Calculated properties

ZnSnO3 (amorphous), reaction Sn-O + HF → Sn-F + H-O of one molecule with one Sn-O bond, before exposure to the molecule, at one Sn–O bond (2.05 Å) selected for a low-lying transition state, attacked Sn with 6 O neighbours, leaving O with 3 Sn neighbours at 109° and 144° to the bond
functional: r2SCAN+rVV10
remark: a learned potential made the glass
net charge on the attacked Sn by Bader partitioning: 2.55 e
net Bader charge on the departing O: -1.30 e